Compound  Symmetry  System  Theory  Remark  Defect formation energy [eV]
tetragonal ordered In₀.₈Al₀.₂Sb  I-4, no. 82  neutral In interstitial, pure-element reservoirs, 40-atom supercell  GGA-PBEsol  doubtful  1.25
cubic Al₆Cd₄O₁₂Te  I-43m, no. 217  neutral Al on the Cd site, pure-element reservoirs, 46-atom supercell  SOGGA  doubtful: it includes the strain energy of another functional's geometry  -1.17
tetragonal Zn₄Au₃RhLa₂  P-4m2, no. 115  neutral Rh on the Au site (5-fold site), pure-element reservoirs, 30-atom supercell  MACE-MPA-0 (machine-learned potential)  doubtful: it relaxed to a cell whose proportions differ from the given one's by over 8%  0.07
In2GaAlAs4  R3m  neutral Al-on-In antisite (site 1 of 2), 32-atom cell, from the pure elements  PBEsol+D3  doubtful: it includes the strain energy of another functional's geometry  -0.51
Y3Fe8Ni  R-3m  neutral Y vacancy (20-fold site), 36-atom cell, from the pure elements  PET-OMat-S (machine-learned potential)  -  3.79
tetragonal Al₅CoTa  P4/mmm, no. 123  neutral Ta vacancy, pure-element reservoirs, 28-atom supercell  r2SCAN+rVV10  -  0.14
rhombohedral Y₈GeP₃Te₄  R-3m, no. 166  neutral Y vacancy (next to 1 Ge, 2 P and 3 Te), pure-element reservoirs, 32-atom supercell  HSE  doubtful: it includes the strain energy of another functional's geometry  3.44
monoclinic GaZnAgSe₃  Cm, no. 8  neutral Se on the Ag site, pure-element reservoirs, 36-atom supercell  DFT-LDA  doubtful: it includes the strain energy of another functional's geometry  1.53
Mg2Pb3S5  C2/m  neutral Pb vacancy (site 2 of 2), 40-atom cell, from the pure elements  AM05  doubtful: it includes the strain energy of another functional's geometry  2.01
monoclinic ordered GaP₀.₇₅As₀.₂₅  Pm, no. 6  neutral P vacancy (site 4 of 6), pure-element reservoirs, 32-atom supercell  GGA-PBEsol  -  3.14
orthorhombic CdBa₂Te₃  Pnma, no. 62  neutral Te vacancy (site 3 of 3), pure-element reservoirs, 48-atom supercell  r2SCAN+D3(BJ)-ATM  doubtful: it includes the strain energy of another functional's geometry  2.61
hexagonal Rh₃Ir₃Pu₂B₄  P6/mmm, no. 191  neutral Ir on the Rh site, pure-element reservoirs, 24-atom supercell  GGA-PBEsol  -  0.09
monoclinic In₃YLa₂Te₆  C2/m, no. 12  neutral In vacancy (site 1 of 2), pure-element reservoirs, 36-atom supercell  PET-OMat-S (machine-learned potential)  -  0.26
hexagonal ordered ScTe₀.₅S₀.₅  P6₃/mmc, no. 194  neutral S vacancy, pure-element reservoirs, 32-atom supercell  r²SCAN  -  5.23
cubic GdMg₃  Fm-3m, no. 225  neutral Mg on the Gd site, in the magnesium-rich limit, using a cell of 32 atoms  MS0  not the ground state; doubtful: it includes the strain energy of another functional's geometry  -0.04
La2PbI2  P-3m1  neutral I vacancy, 35-atom cell, from the pure elements  rVV10  doubtful  3.57
tetragonal CuAgBa₂Te₂F₂  P-4m2, no. 115  neutral Ag vacancy, pure-element reservoirs, 32-atom supercell  SevenNet-l3i5 (machine-learned potential)  -  -0.06
monoclinic TiZrSiGe  Pm, no. 6  neutral Zr on the Ti site (7-fold site), pure-element reservoirs, 32-atom supercell  BEEF-vdW  doubtful: it includes the strain energy of another functional's geometry  -0.35
tetragonal Ni₄FeMn₅  P4/m, no. 83  neutral Fe on the Mn site (8-fold site), pure-element reservoirs, 30-atom supercell  r²SCAN  -  0.63
rhombohedral CrMo₃Hf₂  R-3m, no. 166  neutral Mo on the Cr site, pure-element reservoirs, 24-atom supercell  r2SCAN+rVV10  -  -0.41
monoclinic Al₆Pd₅  C2/m, no. 12  neutral Pd vacancy (site 1 of 3), in the aluminum-rich limit, using a cell of 33 atoms  MACE-MPA-0 (machine-learned potential)  -  0.53
rhombohedral ScNa₂KI₆  R3, no. 146  neutral I vacancy (site 2 of 2), pure-element reservoirs, 30-atom supercell  HSE  doubtful: it includes the strain energy of another functional's geometry  2.75
tetragonal InPt₄P  P4/mmm, no. 123  neutral P vacancy, pure-element reservoirs, 24-atom supercell  r²SCAN  -  2.85
hexagonal ordered Hf₀.₂₅Zr₀.₇₅N  P-6m2, no. 187  neutral Zr vacancy (site 1 of 2), pure-element reservoirs, 32-atom supercell  rev-vdW-DF2  doubtful: it includes the strain energy of another functional's geometry  4.51
tetragonal GaAu₂Ba₅  I4/mcm, no. 140  neutral Ba vacancy (8-fold site), pure-element reservoirs, 32-atom supercell  r2SCAN+D4+SOC  doubtful: it includes the strain energy of another functional's geometry  1.07
In5Al3P3As5  Pm  neutral As vacancy (site 4 of 5), 32-atom cell, from the pure elements  r2SCAN+D3(BJ)-ATM  doubtful: it includes the strain energy of another functional's geometry  3.89
rhombohedral AlPdSr₂  R3m, no. 160  neutral Al on the Pd site, pure-element reservoirs, 28-atom supercell  GGA-PBEsol  -  1.22
monoclinic Bi₄Pt₂Rh  C2/m, no. 12  neutral Bi vacancy (5-fold site), pure-element reservoirs, 28-atom supercell  r2SCAN+SOC  doubtful: it includes the strain energy of another functional's geometry  2.11
tetragonal Sn₂Pd₉Hf  P4/mmm, no. 123  neutral Pd vacancy (site 3 of 4), pure-element reservoirs, 24-atom supercell  r²SCAN  -  1.39
trigonal AuPd₂Te₆  P-31m, no. 162  neutral H interstitial defect, pure-element reservoirs, 27-atom supercell  SOGGA11  doubtful: it includes the strain energy of another functional's geometry  1.22
orthorhombic Si₅C  Cmc2₁, no. 36  neutral Si vacancy (site 5 of 5), in the carbon-rich limit, using a cell of 60 atoms  GGA-PBEsol  -  1.11
monoclinic Al₇Cu₂Y₂Ca  C2/m, no. 12  neutral C interstitial defect, pure-element reservoirs, 36-atom supercell  r²SCAN  -  1.53